DFT results

formula & space group & case & theory & remark & result \\
\hline
NaLi2AgI4 & I-42m & -1.5% uniaxial strain along [110] & MACE-MPA-0 (machine-learned potential) & - & strain energy Es 0.207 meV/atom; uniaxial stress (tension positive) -0.120 GPa \\
Cs₃AuI₂ & I4/mmm, No. 139 & - & r²SCAN & - & reciprocal of the direction-averaged inverse hole effective mass 1.392 m_0 \\
MnAu₂Ga & Fm-3m, No. 225 & uniaxial strain ε = +2.4% along [110] & r²SCAN & - & ρ 13.11 g/cm³; mean distance to the closest neighbouring atom 2.774 Å; shortest Au nearest-neighbour distance 2.774 Å; longest Au bond length in the first coordination shell 2.778 Å; average lateral strain -1.116 % \\
Ta₂W₂CN₃ & P3m1, No. 156 & - & GGA-PBEsol & without LO-TO splitting & maximum zone-center phonon frequency (no LO-TO splitting) 714 cm⁻¹ \\
BeMg₃Te₄ & Cm, No. 8 & uniaxial strain ε = -0.5% along [010] & GGA-PBEsol & - & average volume per atom 30.1 Å³ per atom \\
BaLu₃ & P4/mmm, No. 123 & constrained to the BaLa₃ lattice & BEEF-vdW & - & electronic DOS in a window of about ±0.2 eV centered on the Fermi energy 2.182 states/eV per atom; ⟨vF⟩ 1.639 10⁵ m/s \\
SiSn & P6₃mc, No. 186 & biaxial ε∥ = +1%, (0001) plane & LAK & - & calculated bandgap energy 0.84 eV \\
Ta₄HfNb₃C₄ & P1, No. 1 & - & SevenNet-l3i5 (machine-learned potential) & - & bulk modulus B 224 GPa \\
Ag₃H₂F & I4/mmm, No. 139 & - & r²SCAN & doubtful & electron effective mass m* 0.22 m_0 \\
RbAuS & Cmcm, No. 63 & constrained to the CsAuS lattice & DD-RSH-CAM & - & calculated bandgap energy 3.79 eV \\
LaSeO & I4/mmm, No. 139 & - & GGA-PBEsol & without LO-TO splitting & maximum zone-center phonon frequency (no LO-TO splitting) 425 cm⁻¹ \\
K₂AcAlSe₄ & P2/m, No. 10 & - & GGA-PBEsol & - & vt (polycrystal) 2.046 km/s; θD^el 221.1 K \\
CoLi₇ & I4/mmm, No. 139 & - & GGA-PBEsol & - & electronic DOS in a window of about ±0.2 eV centered on the Fermi energy 0.579 states/eV per atom; spin polarization near the Fermi level -30.70 %; G_VRH 8.06 GPa; modulus of elasticity (Hill average) 21.21 GPa; stiffness matrix element C11 30.59 GPa; stiffness matrix element C12 10.09 GPa \\
CaAuRuSi₂ & I-4m2, No. 119 & - & HSE06 & without LO-TO splitting & maximum zone-center phonon frequency (no LO-TO splitting) 453 cm⁻¹ \\
TiS₂Br₂ & C2/m, No. 12 & - & r2SCAN+D3(BJ)-ATM & doubtful & ε(0) 8.3 \\
YCs2BiSeS3 & Pm & - & r²SCAN & - & enthalpy of formation -1.52 eV/atom \\
Ga₂Y₂BN₅ & Imm2, No. 44 & - & GGA-PBEsol & - & average volume per atom 12.4 Å³ per atom \\
NaInS & Cmcm & - & r²SCAN & - & electronic DOS in a window of about ±0.2 eV centered on the Fermi energy 0.076 states/eV per atom \\
ZnVN₂ & R-3m, No. 166 & - & PET-OMAD-S (machine-learned potential) & - & average volume per atom 9.1 Å³ per atom \\
MgZnGe₂As₄ & I-4, No. 82 & - & LAK & - & enthalpy of formation -0.29 eV/atom \\
VWC & P31m & - & r²SCAN & - & electronic DOS in a window of about ±0.2 eV centered on the Fermi energy 0.507 states/eV per atom \\
HfZrSnTe6 & P3m1 & - & rVV10 & - & stiffness matrix element C33 36.16 GPa; stiffness matrix element C44 7.58 GPa; νH 0.302 \\
Sn₃MnO & Pm-3m, No. 221 & - & MACE-MPA-0 (machine-learned potential) & - & G_VRH 24.33 GPa; modulus of elasticity (Hill average) 66.17 GPa; stiffness matrix element C11 126.7 GPa; stiffness matrix element C12 54.68 GPa; stiffness matrix element C44 18.62 GPa; νH 0.360 \\
KCaScF6 & P-6 & - & GGA-PBEsol & - & min. optical phonon freq. at Γ (imag. as negative) 75.05 cm⁻¹; relative permittivity εr (electronic contribution, averaged over directions) 2.621; isotropically averaged refractive index n(λ → ∞) 1.619; refractive index difference ne − no 0.041 \\